Computed values

| Formula | Symmetry | Case | Functional | Remark | 900 K Seebeck coefficient when doped to 1e+18 carriers per cubic centimeter [uV/K] | 900 K Seebeck coefficient when doped to 1e+19 carriers per cubic centimeter [uV/K] | 900 K Seebeck coefficient when doped to 1e+20 carriers per cubic centimeter [uV/K] | 900 K Seebeck coefficient when doped to 1e+21 carriers per cubic centimeter [uV/K] |
|---|---|---|---|---|---|---|---|---|
| hexagonal PrCuPb | P6<sub>3</sub>/mmc | electrons | r2SCAN with spin–orbit coupling | The undoped crystal's own electrons and holes change the coefficient by 10 μV/K or more up to 10²¹ per cm³ at 300 K, up to 10²¹ at 600 K and up to 10²¹ at 900 K, and the second set's often at heavier doping and lower temperature too. Those values hang on the overlap, and on giving electrons and holes the same relaxation time. r2SCAN can close a real gap. In the DFT code and without spin-orbit coupling, HSE06 gives these bands no gap | -22 | -22 | -23 | -28 |
| SrVAsO6 | P-31c | electrons | HSE06 with spin–orbit coupling | - | -706 | -507 | -309 | -116 |
| triclinic KC<sub>6</sub>O<sub>3</sub>NH<sub>2</sub>Cl<sub>2</sub> | P-1 | holes | r2SCAN with spin–orbit coupling | - | 720 | 523 | 325 | 125 |
| CuAu-ordered InAlAs2 | P-4m2 | holes | HSE06 with spin–orbit coupling | - | 630 | 434 | 252 | 115 |
| tetragonal RbAl(NH<sub>2</sub>)<sub>4</sub> | P4/n | holes | r2SCAN with spin–orbit coupling | The holes are so heavy that they may hop rather than move in bands, which the calculation assumes | 821 | 623 | 424 | 222 |
| hexagonal Sr<sub>2</sub>(NO<sub>3</sub>)(OH)<sub>3</sub> | P-62m | electrons | r2SCAN with spin–orbit coupling | - | -756 | -558 | -360 | -168 |
| monoclinic MgTiSiO<sub>5</sub> | Cc | holes | r2SCAN with spin–orbit coupling | The holes are so heavy that they may hop rather than move in bands, which the calculation assumes | 858 | 660 | 461 | 262 |
| Sn(SO3)2 | P21/c | holes | r2SCAN with spin–orbit coupling | - | 746 | 548 | 350 | 161 |
| tetragonal Zr<sub>2</sub>NiRuSb<sub>2</sub> | I-42d | holes | r2SCAN with spin–orbit coupling | The undoped crystal's own electrons and holes change the coefficient by 10 μV/K or more up to 10¹⁸ per cm³ at 600 K and up to 10¹⁹ at 900 K, and the second set's often at heavier doping and lower temperature too. Those values, of which some even have their sign reversed, hang on the gap, and on giving electrons and holes the same relaxation time. HSE06 gives these bands a gap of 0.83 eV | -44 | 347 | 378 | 213 |
| BaYCuTeSe2 | Cmcm | electrons | r2SCAN with spin–orbit coupling | The undoped crystal's own electrons and holes change the coefficient by 10 μV/K or more up to 10¹⁸ per cm³ at 900 K, and the second set's often at heavier doping and lower temperature too. Those values hang on the gap, and on giving electrons and holes the same relaxation time. r2SCAN usually makes a gap too narrow. HSE06 gives these bands a gap of 1.32 eV | -519 | -395 | -205 | -65 |
| monoclinic GeSi<sub>2</sub>O<sub>6</sub> | C2/c | holes | HSE06 with spin–orbit coupling | - | 804 | 606 | 409 | 217 |
| Cd(CH4N2S)2(SCN)2 | P-1 | holes | HSE06 with spin–orbit coupling | The holes are so heavy that they may hop rather than move in bands, which the calculation assumes | 869 | 671 | 472 | 275 |
| hexagonal Ca<sub>3</sub>As<sub>2</sub>P | P-62m | holes | r2SCAN with spin–orbit coupling | The undoped crystal's own electrons and holes change the coefficient by 10 μV/K or more up to 10¹⁹ per cm³ at 300 K, up to 10²⁰ at 600 K and up to 10²⁰ at 900 K, and the second set's often at heavier doping and lower temperature too. Those values, of which some even have their sign reversed, hang on the gap, and on giving electrons and holes the same relaxation time. r2SCAN usually makes a gap too narrow. HSE06 gives these bands a gap of 0.37 eV | -152 | -136 | 49 | 79 |
| Cs3TbF6 | Fm-3m | holes | HSE | - | 870 | 672 | 473 | 272 |
| ZnMo2O7 | P21 | holes | r2SCAN with spin–orbit coupling | - | 778 | 579 | 380 | 178 |
| HT-TiPtGe | Pnma | electrons | HSE06 with spin–orbit coupling | - | -1 | -2 | -14 | -61 |
| orthorhombic AlSiP<sub>3</sub> | Pnma | holes | HSE06 with spin–orbit coupling | - | 481 | 424 | 229 | 55 |
| scotlandite (lead sulfite) | - | holes | HSE06 with spin–orbit coupling | - | 716 | 518 | 321 | 137 |
| orthorhombic bismuth tungstate (Bi<sub>2</sub>WO<sub>6</sub>) | Aea2 | holes | HSE06 with spin–orbit coupling | - | 833 | 635 | 437 | 239 |
| tetragonal LaMgSn<sub>2</sub> | I-42m | holes | r2SCAN with spin–orbit coupling | The undoped crystal's own electrons and holes change the coefficient by 10 μV/K or more up to 10²¹ per cm³ at 300 K, up to 10²¹ at 600 K and up to 10²¹ at 900 K, and the second set's often at heavier doping and lower temperature too. Those values hang on the overlap, and on giving electrons and holes the same relaxation time. r2SCAN can close a real gap. HSE06 gives these bands no gap | 17 | 17 | 18 | 29 |
| hexagonal boron nitride | - | electrons | HSE06 with spin–orbit coupling | - | -743 | -545 | -348 | -165 |
| trigonal ordered W<sub>0.75</sub>Mo<sub>0.25</sub>SeS | P3m1 | holes | r2SCAN with spin–orbit coupling | The undoped crystal's own electrons and holes change the coefficient by 10 μV/K or more up to 10¹⁹ per cm³ at 900 K, and the second set's often at heavier doping and lower temperature too. Those values hang on the gap, and on giving electrons and holes the same relaxation time. r2SCAN usually makes a gap too narrow. HSE06 gives these bands a gap of 0.96 eV | 61 | 376 | 218 | 100 |
| orthorhombic RbF·H<sub>2</sub>O | Pnma | holes | HSE06 with spin–orbit coupling | The holes are so heavy that they may hop rather than move in bands, which the calculation assumes | 876 | 678 | 479 | 280 |
| monoclinic Ba<sub>2</sub>Pd(AsO<sub>4</sub>)<sub>2</sub> | C2/m | holes | r2SCAN with spin–orbit coupling | The holes are so heavy that they may hop rather than move in bands, which the calculation assumes | 798 | 599 | 400 | 197 |
| Cu2CdSnSeS3 | Cm | holes | HSE06 with spin–orbit coupling | - | 667 | 528 | 334 | 155 |
| orthorhombic strontium magnesium fluoride (SrMgF<sub>4</sub>) | Cmc2<sub>1</sub> | holes | HSE06 with spin–orbit coupling | The holes are so heavy that they may hop rather than move in bands, which the calculation assumes | 896 | 698 | 500 | 302 |
| CaWO4 | I41/a | electrons | r2SCAN with spin–orbit coupling | - | -822 | -624 | -426 | -231 |
| orthorhombic magnesium chromate (MgCrO<sub>4</sub>) | Cmcm | holes | HSE06 with spin–orbit coupling | - | 794 | 596 | 398 | 210 |
| monoclinic RbZn<sub>4</sub>(BO<sub>3</sub>)<sub>3</sub> | P2/c | holes | HSE06 with spin–orbit coupling | - | 789 | 591 | 392 | 188 |
| RbLuSe2 | R-3m | electrons | HSE06 with spin–orbit coupling | - | -665 | -467 | -273 | -108 |
| Ba2SiS4 | P21/m | electrons | r2SCAN with spin–orbit coupling | - | -715 | -516 | -320 | -135 |
| tetragonal BaCu<sub>2</sub>O<sub>2</sub> | I4<sub>1</sub>/amd | holes | r2SCAN with spin–orbit coupling | - | 774 | 577 | 381 | 204 |